Simulation summary

When GaAlB2N4 (space group Pm) (+3% biaxial strain in the (010) plane) is calculated with LDA, the energy relative to the unstrained cell is 30.12 meV/atom and the mean in-plane stress, positive in tension is 19.40 GPa.
When Tl3VSe4 (space group I-43m) (ε_biax = +4.5% in the (111) plane) is calculated with r²SCAN, the energy relative to the unstrained cell is 9.469 meV/atom and the mean in-plane stress, positive in tension is 1.177 GPa.
When DyIrSi3 (space group I4mm) (uniaxial strain ε = +2% along [100]) is calculated with PET-OMat-S (machine-learned potential), the energy relative to the unstrained cell is 2.139 meV/atom and the uniaxial stress, positive in tension is 2.090 GPa.
We ran PET-MAD-S 1.6 (machine-learned potential) on ordered AlP0.4As0.6 (space group I-4m2) (ε_biax = -1% in the (110) plane) and found that its energy relative to the unstrained cell is 1.521 meV/atom and its mean in-plane stress, positive in tension is -1.141 GPa.
When ordered In0.25Ga0.25Al0.5P (space group Amm2) (ε_biax = -0.5% in the (001) plane) is calculated with PET-OMAD-S (machine-learned potential), the energy relative to the unstrained cell is 0.359 meV/atom and the mean in-plane stress, positive in tension is -0.536 GPa.
We ran r²SCAN on scheelite-type zirconium silicate (+2.4% (001) biaxial strain, out-of-plane dimension fixed) and found that its energy relative to the unstrained cell is 21.63 meV/atom and its mean in-plane stress, positive in tension is 13.87 GPa.
We ran PET-OMat-S (machine-learned potential) on yuanjiangite (AuSn) (ε_biax = +1.2% in the (0001) plane) and found that its energy relative to the unstrained cell is 2.071 meV/atom and its mean in-plane stress, positive in tension is 1.176 GPa.
When NaGaAs (space group C2/m) (-1% biaxial strain in the (001) plane) is calculated with r²SCAN, the energy relative to the unstrained cell is 1.146 meV/atom and the mean in-plane stress, positive in tension is -0.807 GPa.
When Mg5ZnO6 (space group P-3m1) (+1.5% biaxial strain in the (0001) plane) is calculated with GGA-PBEsol, the energy relative to the unstrained cell is 4.616 meV/atom and the mean in-plane stress, positive in tension is 5.421 GPa.
When Cs3AgTe (space group P63/m) (uniaxial strain ε = -0.5% along [0001]) is calculated with HSE, the energy relative to the unstrained cell is 0.092 meV/atom and the uniaxial stress, positive in tension is -0.122 GPa.
When Ti6IrBi (space group Pm-3) (+1.5% (001) biaxial strain, out-of-plane dimension fixed) is calculated with PET-OMat-S (machine-learned potential), the energy relative to the unstrained cell is 7.231 meV/atom and the mean in-plane stress, positive in tension is 4.330 GPa.
When GePTe3 (space group R-3) (ε_biax = +1.5% in the (0001) plane) is calculated with vdW-DF3-opt2, the energy relative to the unstrained cell is 2.999 meV/atom and the mean in-plane stress, positive in tension is 1.112 GPa.